Simulation summary

Task: estimate the PBEsol + non-self-consistent spin-orbit coupling on rescaled r²SCAN geometries result for a freestanding 1.12-nm-thick (111)-oriented thin film of AlOs (No. 221) (13-atomic-layer slab, Al termination on both surfaces, 300 K, current ∥ [10-1]) (remark: not checked against measurements).
Answer: ballistic electrical conductance per unit width with a rigid -0.2 eV shift of the Fermi level 10.8 G₀/nm, ballistic electrical conductance per unit width with a rigid -0.1 eV shift of the Fermi level 10.7 G₀/nm, ballistic electrical conductance per unit width with a rigid +0.1 eV shift of the Fermi level 9.56 G₀/nm and ballistic electrical conductance per unit width with a rigid +0.2 eV shift of the Fermi level 9.40 G₀/nm

Task: estimate the RPBE on rescaled r²SCAN geometries result for a freestanding 0.87-nm-thick (111)-oriented thin film of titanium disilicide (TiSi2) (No. 70) (a < b < c setting, 14 atomic layers, Si-terminated on both faces with the cut 0.28 Å above the next Si layer, ordered O adlayer of 4.4 atoms/nm² on the top face, 300 K, current along [1-10]) (remark: not checked against measurements; partly reconstructed from the ideal cut).
Answer: ballistic Landauer conductance per width 4.33 G₀/nm, ballistic conductance per unit cross-sectional area 0.383 ×10¹⁵ S/m², ballistic conductance per area normalized to the bulk value 0.624 and relative conductivity σ/σ_bulk (constant-τ approximation, same τ for both) 0.302

Task: estimate the PBEsol + non-self-consistent spin-orbit coupling on rescaled r²SCAN geometries result for a freestanding 0.52-nm-thick (0001)-oriented thin film of Al3Pd2 (No. 164) (5-atomic-layer slab, both surfaces Al-terminated, unrelaxed spacing of 1.02 Å to the subsurface Pd layer, T = 300 K, transport along [1-100]) (remark: not checked against measurements).
Answer: ballistic Landauer conductance per width 4.67 G₀/nm, ballistic conductance per unit cross-sectional area 0.703 ×10¹⁵ S/m², ballistic conductance per area normalized to the bulk value 1.24 and relative conductivity σ/σ_bulk (constant-τ approximation, same τ for both) 1.26

Task: estimate the RPBE on rescaled r²SCAN geometries result for a free-standing 0.44 nm thick (101) film of Al3Zr (I4/mmm) (D023 structure, 9 atomic layers, both faces Al-terminated and cut 0.49 Å above the next Al layer, 300 K, current along [1-1-1]) (remark: not checked against measurements; the relaxation wasn't fully converged; functionals differ widely on its moments).
Answer: ballistic Landauer conductance per width 3.10 G₀/nm, ballistic conductance per unit cross-sectional area 0.543 ×10¹⁵ S/m², ballistic conductance per area normalized to the bulk value 1.78 and relative conductivity σ/σ_bulk (constant-τ approximation, same τ for both) 0.786

Q: What does DFT-r2SCAN give for a freestanding 0.8-nm-thick (010)-oriented thin film of Ru2Si (No. 62) (conduction along [100] at 300 K, 4 atomic planes thick) (remark: not checked against measurements)?
A: The ballistic Landauer conductance per width is 3.18 G₀/nm, the ballistic conductance per unit cross-sectional area is 0.307 ×10¹⁵ S/m², the ballistic conductance per area normalized to the bulk value is 0.613 and the relative conductivity σ/σ_bulk (constant-τ approximation, same τ for both) is 0.464.

Q: What does RPBE on rescaled r²SCAN geometries give for a freestanding 0.88-nm-thick (100)-oriented thin film of tantalum(III) nitride (TaN) (No. 225) (conduction along [011] at 300 K, 4 atomic planes thick) (remark: not checked against measurements)?
A: The ballistic Landauer conductance per width is 16.9 G₀/nm, the ballistic conductance per unit cross-sectional area is 1.48 ×10¹⁵ S/m², the ballistic conductance per area normalized to the bulk value is 0.914 and the relative conductivity σ/σ_bulk (constant-τ approximation, same τ for both) is 0.807.

Q: What does PBEsol on rescaled r²SCAN geometries give for a freestanding 2.29-nm-thick (110)-oriented thin film of osmium monosilicide (OsSi) (No. 221) (conduction along [001] at 300 K, 11 atomic planes thick) (remark: not checked against measurements)?
A: The ballistic electrical conductance per unit width with a rigid -0.2 eV shift of the Fermi level is 20.1 G₀/nm, the ballistic electrical conductance per unit width with a rigid -0.1 eV shift of the Fermi level is 18.7 G₀/nm, the ballistic electrical conductance per unit width with a rigid +0.1 eV shift of the Fermi level is 16.2 G₀/nm and the ballistic electrical conductance per unit width with a rigid +0.2 eV shift of the Fermi level is 16.7 G₀/nm.

Task: estimate the RPBE on rescaled r²SCAN geometries result for a freestanding 1.17-nm-thick (110)-oriented thin film of columbium (Nb) (No. 229) (5-atomic-layer slab, ordered F adsorption on the top side at a coverage of 6.4 × 10¹⁴ atoms/cm², conduction along [001] at 300 K) (remark: not checked against measurements).
Answer: ballistic Landauer conductance per width 21.2 G₀/nm, ballistic conductance per unit cross-sectional area 1.39 ×10¹⁵ S/m², ballistic conductance per area normalized to the bulk value 0.733, relative conductivity σ/σ_bulk (constant-τ approximation, same τ for both) 0.603 and ballistic conductance normalized to the clean-film value in the same crystallographic direction 0.854

Task: estimate the PBEsol + non-self-consistent spin-orbit coupling on rescaled r²SCAN geometries result for a freestanding 0.59-nm-thick (001)-oriented thin film of tantalum monoarsenide (TaAs) (No. 109) (4 atomic layers thick, inequivalent surfaces, Ta-terminated top covered by an ordered nitrogen overlayer at 8.4 atoms nm⁻², T = 300 K, current ∥ the more conductive in-plane ⟨100⟩ axis) (remark: not checked against measurements).
Answer: ballistic electrical conductance per unit width with a rigid -0.2 eV shift of the Fermi level 5.88 G₀/nm, ballistic electrical conductance per unit width with a rigid -0.1 eV shift of the Fermi level 6.22 G₀/nm, ballistic electrical conductance per unit width with a rigid +0.1 eV shift of the Fermi level 4.90 G₀/nm and ballistic electrical conductance per unit width with a rigid +0.2 eV shift of the Fermi level 4.04 G₀/nm

Task: estimate the PBEsol on rescaled r²SCAN geometries result for a freestanding 3.07-nm-thick (111)-oriented thin film of scandium trialuminide (Al3Sc) (No. 221) (13-atomic-layer slab, ordered F adsorption on the top side at a coverage of 3.5 × 10¹⁴ atoms/cm², conduction along [1-21] at 300 K) (remark: not checked against measurements).
Answer: ballistic electrical conductance per unit width with a rigid -0.2 eV shift of the Fermi level 14.8 G₀/nm, ballistic electrical conductance per unit width with a rigid -0.1 eV shift of the Fermi level 13.6 G₀/nm, ballistic electrical conductance per unit width with a rigid +0.1 eV shift of the Fermi level 14.2 G₀/nm and ballistic electrical conductance per unit width with a rigid +0.2 eV shift of the Fermi level 13.8 G₀/nm

Task: estimate the PBEsol + non-self-consistent spin-orbit coupling on rescaled r²SCAN geometries result for a freestanding 0.69-nm-thick (100)-oriented thin film of niobium monoarsenide (NbAs) (No. 109) (4-atomic-layer slab, ordered F adsorption on the top side at a coverage of 2.4 × 10¹⁴ atoms/cm², conduction along [001] at 300 K) (remark: not checked against measurements; a slightly lower magnetic state may exist).
Answer: ballistic electrical conductance per unit width with a rigid -0.2 eV shift of the Fermi level 0.987 G₀/nm, ballistic electrical conductance per unit width with a rigid -0.1 eV shift of the Fermi level 1.47 G₀/nm, ballistic electrical conductance per unit width with a rigid +0.1 eV shift of the Fermi level 1.93 G₀/nm and ballistic electrical conductance per unit width with a rigid +0.2 eV shift of the Fermi level 1.69 G₀/nm

Q: What does PBEsol on rescaled r²SCAN geometries give for a freestanding 3.1-nm-thick (110)-oriented thin film of AlPt (No. 198) (54 atomic layers thick, Al outermost and Al/Pt second on each side, 0.65 Å apart before relaxation, current in the [001] direction at 300 K) (remark: not checked against measurements)?
A: The ballistic Landauer conductance per width is 9.85 G₀/nm, the ballistic conductance per unit cross-sectional area is 0.246 ×10¹⁵ S/m², the ballistic conductance per area normalized to the bulk value is 1.18 and the relative conductivity σ/σ_bulk (constant-τ approximation, same τ for both) is 0.883.

Task: estimate the RPBE on rescaled r²SCAN geometries result for a freestanding 5.01-nm-thick (100)-oriented thin film of iridium (Ir) (No. 225) (conduction along [001] at 300 K, 26 atomic planes thick) (remark: not checked against measurements).
Answer: ballistic electrical conductance per unit width with a rigid -0.2 eV shift of the Fermi level 107 G₀/nm, ballistic electrical conductance per unit width with a rigid -0.1 eV shift of the Fermi level 108 G₀/nm, ballistic electrical conductance per unit width with a rigid +0.1 eV shift of the Fermi level 113 G₀/nm and ballistic electrical conductance per unit width with a rigid +0.2 eV shift of the Fermi level 115 G₀/nm

Q: What does DFT-r2SCAN give for a freestanding 1.2-nm-thick (10-10)-oriented thin film of tantalum disilicide (TaSi2) (No. 180) (17-layer slab, Si-terminated on both sides, outermost Si–Si interlayer spacing 0.66 Å before relaxation, transport along [1-210] at 300 K) (remark: not checked against measurements)?
A: The ballistic Landauer conductance per width is 4.04 G₀/nm, the ballistic conductance per unit cross-sectional area is 0.262 ×10¹⁵ S/m², the ballistic conductance per area normalized to the bulk value is 0.702 and the relative conductivity σ/σ_bulk (constant-τ approximation, same τ for both) is 0.379.

Task: estimate the PBEsol + non-self-consistent spin-orbit coupling on rescaled r²SCAN geometries result for a freestanding 1.1-nm-thick (100)-oriented thin film of cobalt monosilicide (CoSi) (No. 198) (20 at. layers, each face Co/Si-term. and cut 0.87 Å above next Co/Si layer, ordered Cl(ads) on top face, 5.2 at./nm², T = 300 K, I ∥ lower-conductance in-plane <100>) (remark: not checked against measurements; functionals differ widely on its moments).
Answer: ballistic Landauer conductance per width 2.91 G₀/nm, ballistic conductance per unit cross-sectional area 0.206 ×10¹⁵ S/m², ballistic conductance per area normalized to the bulk value 2.77, relative conductivity σ/σ_bulk (constant-τ approximation, same τ for both) 1.84 and ballistic conductance normalized to the clean-film value in the same crystallographic direction 0.619

Task: estimate the RPBE on rescaled r²SCAN geometries result for a freestanding 1.83-nm-thick (100)-oriented thin film of tantalum monophosphide (TaP) (No. 109) (conduction along [010] at 300 K, 11 atomic planes thick) (remark: not checked against measurements; functionals differ widely on its moments).
Answer: ballistic Landauer conductance per width 3.78 G₀/nm, ballistic conductance per unit cross-sectional area 0.159 ×10¹⁵ S/m², ballistic conductance per area normalized to the bulk value 3.15, relative conductivity σ/σ_bulk (constant-τ approximation, same τ for both) 1.83 and majority-spin fraction of the ballistic conductance 47 %

Q: What does DFT-r2SCAN give for a freestanding 2.94-nm-thick (110)-oriented thin film of moly disilicide (MoSi2) (No. 139) (13-atomic-layer slab, ordered F adsorption on the top side at a coverage of 5.6 × 10¹⁴ atoms/cm², conduction along [1-1-1] at 300 K) (remark: not checked against measurements)?
A: The ballistic Landauer conductance per width is 7.16 G₀/nm, the ballistic conductance per unit cross-sectional area is 0.188 ×10¹⁵ S/m², the ballistic conductance per area normalized to the bulk value is 1.39, the relative conductivity σ/σ_bulk (constant-τ approximation, same τ for both) is 0.885 and the ballistic conductance normalized to the clean-film value in the same crystallographic direction is 0.887.

Q: What does DFT-r2SCAN give for a free-standing 1.19 nm thick (111) film of Au (Fm-3m) (5 atomic layers, with 6.8 F atoms/nm² adsorbed in an ordered layer on the top face, 300 K, current along [10-1]) (remark: not checked against measurements)?
A: The ballistic electrical conductance per unit width with a rigid -0.2 eV shift of the Fermi level is 9.40 G₀/nm, the ballistic electrical conductance per unit width with a rigid -0.1 eV shift of the Fermi level is 9.69 G₀/nm, the ballistic electrical conductance per unit width with a rigid +0.1 eV shift of the Fermi level is 10.3 G₀/nm and the ballistic electrical conductance per unit width with a rigid +0.2 eV shift of the Fermi level is 10.1 G₀/nm.

Q: What does DFT-r2SCAN give for a freestanding 0.62-nm-thick (111)-oriented thin film of nickel disilicide (NiSi2) (No. 225) (conduction along [10-1] at 300 K, slab of 6 atomic layers cleaved to leave Si 0.78 Å above the underlying Ni plane on each face, ordered array of 8 H adatoms per nm² on the upper face) (remark: not checked against measurements; magnetic here, unlike the bulk, perhaps spuriously)?
A: The ballistic Landauer conductance per width is 4.63 G₀/nm, the ballistic conductance per unit cross-sectional area is 0.578 ×10¹⁵ S/m² and the relative conductivity σ/σ_bulk (constant-τ approximation, same τ for both) is 1.02.

Q: What does PBEsol on rescaled r²SCAN geometries give for a freestanding 1.65-nm-thick (101)-oriented thin film of diplatinum silicide (Pt2Si) (No. 139) (15-atomic-layer slab, both surfaces Pt-terminated, unrelaxed spacing of 0.82 Å to the subsurface Si layer, T = 300 K, transport along [010]) (remark: not checked against measurements)?
A: The ballistic Landauer conductance per width is 9.86 G₀/nm, the ballistic conductance per unit cross-sectional area is 0.466 ×10¹⁵ S/m², the ballistic conductance per area normalized to the bulk value is 0.933 and the relative conductivity σ/σ_bulk (constant-τ approximation, same τ for both) is 0.719.

Q: What does PBEsol on rescaled r²SCAN geometries give for a free-standing 0.67 nm thick (100) film of NbP (I41md) (4 atomic layers, with 2.6 Cl atoms/nm² adsorbed in an ordered layer on the top face, 300 K, current along [001]) (remark: not checked against measurements)?
A: The ballistic Landauer conductance per width is 2.05 G₀/nm, the ballistic conductance per unit cross-sectional area is 0.239 ×10¹⁵ S/m², the ballistic conductance per area normalized to the bulk value is 8.90, the relative conductivity σ/σ_bulk (constant-τ approximation, same τ for both) is 6.42 and the ballistic conductance normalized to the clean-film value in the same crystallographic direction is 0.869.

Q: What does PBEsol + non-self-consistent spin-orbit coupling on rescaled r²SCAN geometries give for a freestanding 0.92-nm-thick (100)-oriented thin film of trimolybdenum silicide (Mo3Si) (No. 223) (7 atomic layers thick, Mo/Si-terminated on both sides, at 300 K, current parallel to the better-conducting in-plane <100> axis) (remark: not checked against measurements)?
A: The ballistic Landauer conductance per width is 8.37 G₀/nm, the ballistic conductance per unit cross-sectional area is 0.712 ×10¹⁵ S/m², the ballistic conductance per area normalized to the bulk value is 0.885 and the relative conductivity σ/σ_bulk (constant-τ approximation, same τ for both) is 0.567.

Task: estimate the PBEsol on rescaled r²SCAN geometries result for a freestanding 1.06-nm-thick (110)-oriented thin film of gold dialuminide (AuAl2) (No. 225) (conduction along [001] at 300 K, 5 atomic planes thick) (remark: not checked against measurements).
Answer: ballistic electrical conductance per unit width with a rigid -0.2 eV shift of the Fermi level 10.1 G₀/nm, ballistic electrical conductance per unit width with a rigid -0.1 eV shift of the Fermi level 9.93 G₀/nm, ballistic electrical conductance per unit width with a rigid +0.1 eV shift of the Fermi level 8.51 G₀/nm and ballistic electrical conductance per unit width with a rigid +0.2 eV shift of the Fermi level 7.94 G₀/nm

Q: What does DFT-r2SCAN give for a freestanding 1.12-nm-thick (110)-oriented thin film of wolfram (W) (No. 229) (5-atomic-layer slab, ordered Cl adsorption on the top side at a coverage of 7 × 10¹⁴ atoms/cm², conduction along [1-1-1] at 300 K) (remark: not checked against measurements; the adsorbed atoms are so close that they probably repel and overlap)?
A: The ballistic electrical conductance per unit width with a rigid -0.2 eV shift of the Fermi level is 12.8 G₀/nm, the ballistic electrical conductance per unit width with a rigid -0.1 eV shift of the Fermi level is 13.1 G₀/nm, the ballistic electrical conductance per unit width with a rigid +0.1 eV shift of the Fermi level is 12.3 G₀/nm and the ballistic electrical conductance per unit width with a rigid +0.2 eV shift of the Fermi level is 13.4 G₀/nm.